Calculated properties

Task: estimate the HSE06@PBE result for an atomically thin sheet of ordered GeS0.5Se0.5 (space group P21/m, monoclinic) (layer count 2).
Answer: E_vac − E_CBM 3.22 eV

Task: estimate the DFT-PBEsol result for the (100) surface of MgCdF4 (space group Cmmm) (3.5 Å film).
Answer: E_vac − E_CBM 4.02 eV

Q: What does DFT-r2SCAN give for an atomically thin sheet of ordered TiS1.5Se0.5 (space group Cm, monoclinic) (layer count 2) (remark: doubtful)?
A: The E_vac − E_CBM is 5.88 eV.

Task: estimate the HSE06@PBE result for a (110)-oriented film of indium antimonide (t ≈ 9 Å, outermost Sb atoms replaced with Bi).
Answer: E_vac − E_CBM 3.44 eV

Q: What does DFT-PBE give for a (100)-oriented surface of Ga3As2P (space group I-4m2, tetragonal) (4.0-Å-thick slab)?
A: The E_vac − E_CBM is 3.72 eV.

Q: What does HSE06@PBE give for an atomically thin sheet of 3R-tungsten disulfide (space group R3m, rhombohedral) (layer count 3) (remark: doubtful)?
A: The E_vac − E_CBM is 3.53 eV.

Task: estimate the HSE06@PBE result for the (110) surface of AlN (space group F-43m) (6.2 Å film).
Answer: E_vac − E_CBM 2.85 eV
As measured, AlN (P63mc) has an electron affinity of 1.9 eV.

Task: estimate the HSEsol result for an atomically thin sheet of CdCl2-type cadmium bromide (layer count 2).
Answer: E_vac − E_CBM 3.88 eV

Q: What does DFT-PBEsol give for the (110) surface of CdHgTe2 (space group Pmc21) (4.0 Å film)?
A: The E_vac − E_CBM is 3.86 eV.

Task: estimate the rev-vdW-DF2 result for a (010)-oriented surface of TlTaS3 (space group Pnma, orthorhombic) (5.2-Å-thick slab).
Answer: E_vac − E_CBM 5.05 eV

Q: What does PBEsol+D3(BJ) give for an atomically thin sheet of ordered BiBr0.5I2.5 (space group Cm, monoclinic) (layer count 4) (remark: doubtful)?
A: The E_vac − E_CBM is 4.43 eV.

Task: estimate the PBE+D4 result for an atomically thin sheet of CuTe2Cl (space group P21/c, monoclinic) (1-layer-thick film).
Answer: E_vac − E_CBM 4.14 eV

Q: What does DFT-r2SCAN give for a (001)-oriented surface of zirconium disulfide (space group P21/c, monoclinic) (12.4-Å-thick slab)?
A: The E_vac − E_CBM is 4.33 eV.

Q: What does PBEsol+D3(BJ) give for a (100)-oriented surface of silver indium selenide (space group P4/nmm, tetragonal) (7.9-Å-thick slab)?
A: The E_vac − E_CBM is 4.48 eV.

Q: What does DFT-PBEsol give for a (010)-oriented surface of Cd3SSeTe (space group Cm, monoclinic) (4.3-Å-thick slab)?
A: The E_vac − E_CBM is 3.66 eV.

Task: estimate the HSE06@PBE result for the (110) surface of anatase-type ZrO2 (space group I41/amd) (7.1 Å film).
Answer: E_vac − E_CBM 1.87 eV
As measured, ZrO2 (phase not stated) has an electron affinity of 2.07 eV.

Q: What does HSE06@PBE give for an atomically thin sheet of δ-gallium selenide (space group P63mc, hexagonal) (layer count 3)?
A: The E_vac − E_CBM is 3.74 eV.
In experiments on GaSe (phase not stated), the electron affinity is 3.35 eV.

Task: estimate the DFT-PBEsol result for a (110)-oriented surface of β-gallium nitride (8.0-Å-thick slab).
Answer: E_vac − E_CBM 4.23 eV
As measured, GaN (P63mc) has an electron affinity of 4.11 eV.

Q: What does DFT (LDA) give for a (110)-oriented surface of magnesium oxide (18.0-Å-thick slab)?
A: The E_vac − E_CBM is 2.36 eV.
Experiment gives MgO (Fm-3m) an electron affinity of 1 eV.

Q: What does LAK give for a sheet of Mo2Se3Te?
A: The E_vac − E_CBM is 3.83 eV.

Task: estimate the DFT-PBEsol result for the (11-20) surface of In2Ga2AlSb5 (space group R3m) (4.5 Å film).
Answer: E_vac − E_CBM 3.83 eV

Q: What does DFT-PBEsol give for the (100) surface of Te8Se (space group C2) (14.8 Å film)?
A: The E_vac − E_CBM is 4.25 eV.

Q: What does DFT-r2SCAN give for a (11-20)-oriented surface of ZrTiVN3 (space group P3m1, trigonal) (9.1-Å-thick slab)?
A: The E_vac − E_CBM is 2.79 eV.

Q: What does HSE06@PBE give for a (010)-oriented surface of ordered Ga0.75Al0.25P0.25As0.75 (space group Cm, monoclinic) (6.0-Å-thick slab)?
A: The E_vac − E_CBM is 4.67 eV.

Task: estimate the DFT (LDA) result for an atomically thin sheet of ZrAsBr (space group P3m1, trigonal) (layer count 3) (remark: doubtful).
Answer: E_vac − E_CBM 3.99 eV

Task: estimate the DFT-PBE result for a (11-20)-oriented surface of In2AlAsSb2 (space group P3m1, trigonal) (6.6-Å-thick slab).
Answer: E_vac − E_CBM 4.41 eV

Q: What does PBE0@PBE give for the (010) surface of GaAlN2 (space group Cm) (4.8 Å film)?
A: The E_vac − E_CBM is 3.19 eV.

Task: estimate the WC result for the (11-20) surface of Sc2CS (space group P3m1) (5.7 Å film).
Answer: E_vac − E_CBM 2.47 eV

Task: estimate the DFT-r2SCAN result for a (001)-oriented film of zirconium germanate (t ≈ 10 Å, outermost O atoms replaced with Se).
Answer: E_vac − E_CBM 4.44 eV

Task: estimate the DFT-r2SCAN result for a (010)-oriented surface of ordered In0.25Al0.5Ga0.25As0.75Sb0.25 (space group Cm, monoclinic) (6.2-Å-thick slab).
Answer: E_vac − E_CBM 4.71 eV

Task: estimate the HSE06@PBE result for a (010)-oriented surface of RbTlTe (space group Pnma, orthorhombic) (10.2-Å-thick slab).
Answer: E_vac − E_CBM 2.30 eV

Q: What does HSE06@PBE give for a (100)-oriented surface of thallium gallium diselenide (space group I4/mcm, tetragonal) (3.9-Å-thick slab)?
A: The E_vac − E_CBM is 4.39 eV.